Crystal; Space group; System; Theory; Remark; Result
NH2/NH-terminated β-Si3N4(0001) (6.0 and 6.0 nm⁻², respectively); -; reaction N-H* + SiH2I2 → N-SiHI2* + H2 (first ligand exchange), calculated in a cell of 1.50 square nanometers; transition-state theory on HSE06-D3(BJ)//r2SCAN+rVV10 with a CCSD(T) cluster correction; r2SCAN+rVV10 missed its lab check on barriers; "log10 k for the surface reaction of the adsorbed reactant (k in s⁻¹, 300 °C) 0.1; log10 k for the surface reaction of the adsorbed reactant (k in s⁻¹, 400 °C) 2.0"
BuPO3H2 adsorbed on Si(100)-(2×1), with one Cl on each dimer atom; -; adsorbed without dissociation, 0.42/nm²; rev-vdW-DF2//r2SCAN+rVV10; "not checked against measurements; at best metastable, as a reacted form is lower in r2SCAN+rVV10; a bond of the surface opens"; binding energy to the surface (negative if bound) -0.74 eV
reaction W(C6H6)2* + O* → W(cyclo[CCHCHCHCHCH])(C6H6)* + OH* on W(110); -; -; r2SCAN+rVV10//rev-vdW-DF2; the same calculation in rev-vdW-DF2 missed its lab check; E_act vs. separately adsorbed reactants 1.44 eV
BSG oxide with a 4:15 B-to-Si atomic ratio (simulation cell Si30B8O72); -; reaction B-O + H2O → B-OH + H-O of one molecule with one B-O bond, at one 1.36 Å bond picked as typical, with the attacked B bonded to 3 O, and the leaving O to 1 B and 1 Si at an angle of 150° to the bond, before the molecule comes; r2SCAN+rVV10; the glass is a bond-switching model; "net Bader charge of the boron atom under attack 2.43 e; net Bader charge on the departing O -1.63 e"
freestanding (101)-oriented ZrO2 thin film 8 cation layers thick, cut from the ferroelectric orthorhombic Pca2_1 phase; -; polarization along c, per 37 Å² cell: 3 H2O on each side, 1 H⁺ removed from the positive side and added to the negative side; r2SCAN+rVV10; not checked against measurements; "mean cation q_Bader (cation layer 7 from the +P face) 2.69 e; mean cation q_Bader (cation layer 8 from the +P face) 2.68 e"
Cu_6 on clean tetragonal W2N(001) (β-Mo2N structure); -; most stable flat-lying geometry; GGA-PBEsol; "the surface is metastable, as it has a lower form; the flat form isn't level"; "shortest Cu-Cu distance in the cluster 2.38 Å; shortest interatomic distance to N in the surface 2.11 Å; net atomic charge summed over the cluster, Bader method -1.15 e; net Hirshfeld spin moment of the cluster 0.0 μ_B; adhesion energy relative to the free cluster frozen in its supported geometry (positive = bound) 14.89 eV"
intermetallic Al3Ti; I4/mmm; (211) face, outer planes as cut: Al/Al/Ti/Al at depths of 0.0/0.4/0.8/1.3 Å, axes: 3.8 × 3.8 × 8.6 Å; optB88-vdW//rev-vdW-DF2; "not checked against measurements; the surface reconstructs far from this termination"; work function φ 4.5 eV
hcp Ru(0001) / 7 atomic planes of hcp Ti(0001) / hcp Ru(0001) junction; -; stack listed bottom to top, 16:13:16 surface unit cells, maximum strain 1.5%, twist between close-packed rows of successive crystals 14° then 14°; r²SCAN; an idealized interface; "layer spacing where the lower ruthenium meets the titanium 2.15 Å; d_min(Ru–Ti) between the lower Ru and the Ti 2.30 Å"
amorphous InGaZnO4; -; "O atom (bonded to 2 In, 1 Ga and 1 Zn; to 1 In, 1 Ga and 1 Zn without the defect; 2.61 Å from the defect) at an O vacancy holding one H (charge +1; as H on metal; the missing O was bonded to 2 In and 1 Zn; nearest metals In at 2.1 Å, In at 2.1 Å, Zn at 2.3 Å, Ga at 2.9 Å and Zn at 3.1 Å)"; HSE06 on r2SCAN geometries; "such values missed their lab check; a learned potential made the glass; the structure isn't a minimum in HSE06"; ¹⁷O quadrupole coupling C_Q (eQV_zz/h) 2.49 MHz
*Al(CH3)2Cl2 + *ScCl2 → *Al(CH3)Cl2 + *Sc(CH3)Cl2 on the mixed Al/Sc-terminated Al3Sc(111) surface; -; -; rev-vdW-DF2; "the saddle is only one stage's, and another may be higher; DFT didn't follow the whole path"; "d(Al–C) at the transition state for the bond being cleaved 3.61 Å; length of the forming C-Sc bond in the transition state 2.20 Å; abs(ν_imag) at the TS, rigid slab 76 cm⁻¹; transition-state net Bader charge of the adsorbate -0.48 e; zero-point energy contribution to the forward activation barrier -0.04 eV"
a-HfO2 with an OH site density of 6.7 sites/nm²; -; "reaction O-H* + HfI4 → O-HfI3* + HI at a full inhibitor layer of ethanol (bound by EtOH + OH* → C2H5O* + H2O; 5.9 per nm²), 1.19 nm² supercell, gas pressure 10 Pa"; transition-state theory on HSE06-D3(BJ)//r2SCAN+rVV10; "not checked against measurements; a lower path may exist; an unconfirmed saddle; one patch of a glass that a learned potential made; with estimated vibrations"; log10 of the first-order rate constant for reaction of the adsorbed species, in s⁻¹, at 250 °C 7.3
gas-phase dissociative electron attachment e⁻ + Ga(tBu) → Ga + tBu⁻; -; -; PBE0-D3(BJ)//ωB97X-D3(BJ); not checked against measurements; thermodynamic energy threshold E_thr at 0 K 2.28 eV
Ce-doped monoclinic ZrO2 (P21/c) with 6.25% of cation sites substituted; -; coherent with the (001) plane of the polar phase at -2% biaxial strain, in its own most stable orientation, one SQS supercell (Zr30Ce2O64); r2SCAN+rVV10; -; "unit-cell angle β 97.7 deg; volume/cation 34.48 Å³; σ∥ (mean in-plane stress, tensile positive) -9.5 GPa"
structural model 2 of the Si(001)/SiO2 interface; -; Si dangling bond (backed by three Si, a centre of the Pb family) near the interface, 1.2 Å into the Si from interface 2, total charge 0, reaction: Si• + H2 → Si-H + H; r2SCAN + transition-state theory with a kT/h prefactor; "one path at one site in one model; the released atom ends up bonded, not free; the same calculation in HSE06 missed its lab check"; "log10 of the zero-point-energy-corrected forward reaction frequency in Hz (s⁻¹) at 125 °C 8.4; log10 of the zero-point-energy-corrected forward reaction frequency in Hz (s⁻¹) at 400 °C 10.5; zero-point-corrected log10 of the reverse reaction rate in s⁻¹ at 125 °C 7.2; zero-point-corrected log10 of the reverse reaction rate in s⁻¹ at 400 °C 9.8"
CH3C(CH2)NCHC* ⟶ CH2C(CH2)NCHC* + H* at the Ni-terminated (100) facet of δ-phase Ni2Si (lattice constants b < a < c); -; -; r2SCAN+rVV10//rev-vdW-DF2; "not checked against measurements; the surface itself rearranges"; ΔE_rxn (species adsorbed separately) 0.26 eV
the gas-phase dissociative electron attachment e⁻ + BMe2 → BMe + CH3⁻; -; -; r2SCAN-D4//ωB97X-D3(BJ); not checked against measurements; thermodynamic energy threshold E_thr at 0 K 3.56 eV